{"formula": "C22H24Cd2N10O12S2", "sg": "P-1", "xc": "r2SCAN+rVV10 shifted to the HSE06 gap", "refractive index n for 589 nm light polarised at 43° to the c axis": 1.66, "index of refraction at 20° to the a-axis for a wavelength of 589 nm": 1.77, "refractive index at 589 nm in a direction 44° from the b axis": 1.81}
{"formula": "HfTa2Al2", "sg": "P4/mbm", "xc": "r2SCAN", "electronic density of states N(EF) with SO coupling [per eV per atom]": 0.49, "cohesion energy calculated with SO coupling [eV/atom]": 5.95}
{"formula": "KHgF2", "sg": "Pm", "xc": "HSE06", "computed Eg [eV]": 3.55}
{"formula": "C6H4N3Cl", "sg": "P-1", "xc": "r2SCAN+rVV10", "C–H nearest-neighbor distance [Å]": 1.08, "C–N nearest-neighbor distance [Å]": 1.32, "C–Cl nearest-neighbor distance [Å]": 1.69}
{"formula": "chromium nitride", "sg": "Cmcm", "xc": "r2SCAN", "net spin moment [Bohr magnetons per atom]": 0.00}
{"formula": "La2Cu2Zn3", "sg": "C2/m", "xc": "r2SCAN", "Zn 3d orbital occupancy per atom": 10, "barycentre of the filled part of the Zn 3d band referenced to the Fermi energy [eV]": -7.35}
{"formula": "Ti2V2C3", "sg": "C2/m", "xc": "r2SCAN", "absolute value of eQV_zz/h at the vanadium nucleus [MHz]": 7.27, "max. NQR freq. (V) [MHz]": 1.52}
{"formula": "Ba2GaSbAs", "sg": "P2_1/m", "xc": "r2SCAN+rVV10", "λ at the reflectance dip [nm]": 610, "reflectance R(λ_dip) [%]": 29}
{"formula": "Bi3AsSe3", "sg": "P2_1/m", "xc": "r2SCAN+rVV10", "bulk elastic modulus [GPa]": 30}
{"formula": "LaNi2GaSb", "sg": "P4/nmm", "xc": "r2SCAN", "Fermi-level DOS projected onto La 5d orbitals (per eV per La atom)": 0.65, "Fermi-level DOS projected onto La 4f orbitals (per eV per La atom)": 0.076, "Fermi-level DOS projected onto Ni 3d orbitals (per eV per Ni atom)": 0.53, "Fermi-level DOS projected onto Ga 4s orbitals (per eV per Ga atom)": 0.028, "Fermi-level DOS projected onto Ga 4p orbitals (per eV per Ga atom)": 0.43, "Fermi-level DOS projected onto Sb 5s orbitals (per eV per Sb atom)": 0.023}
{"formula": "AgMo3O4(PO4)3", "sg": "P-1", "xc": "r2SCAN+U", "net spin moment [Bohr magnetons per atom]": 0.00}
{"formula": "Pt6CuSn", "sg": "P4/mmm", "xc": "r2SCAN", "mean Bader atomic volume of platinum [Å3]": 16.6, "mean Bader atomic volume of copper [Å3]": 10.1, "mean Bader atomic volume of tin [Å3]": 13.2}